{"compound": "ordered Cd0.5Zn0.5Sb", "space_group": "P2_1/c, no. 14", "system": "temperature: 300", "method": "r²SCAN+rVV10", "lattice thermal conductivity in its best direction at 300 K by the Boltzmann equation in r2SCAN [W/(m K)]": 1.26, "mean lattice thermal conductivity with one isotope of each element at 300 K by the Boltzmann equation in r2SCAN [W/(m K)]": 1.10, "share of the heat-carrying phonons' scattering that is by four-phonon collisions at 300 K by the Boltzmann equation in r2SCAN [%]": 16.8, "free path beyond which half of the heat is carried at 300 K by the Boltzmann equation in r2SCAN [nm]": 66.4, "lattice thermal conductivity along a at 300 K by the Boltzmann equation in r2SCAN [W/(m K)]": 1.08, "lattice thermal conductivity along b at 300 K by the Boltzmann equation in r2SCAN [W/(m K)]": 0.99}
{"compound": "Ag2 Ca1 Ge1 Te4", "space_group": "I-42m, no. 121", "system": "temperature: 900, bands: hse06, carriers: holes, doping: 19", "method": "strained cells' stresses (r²SCAN)", "longitudinal modulus, as AMSET was given it [GPa]": 45}
{"compound": "tungstenite (tungsten(IV) sulfide)", "space_group": "P6_3/mmc, no. 194", "method": "r²SCAN+D4", "shear modulus [GPa]": 41, "Young's modulus [GPa]": 100, "measured": "WS2 (P63/mmc): Young's modulus 302.4 GPa (monolayer)"}
{"compound": "O2 S2 Sb4 Se1 Te1", "space_group": "Cm, no. 8", "method": "HSE06+D3", "net moment [μB per atom]": 0.00}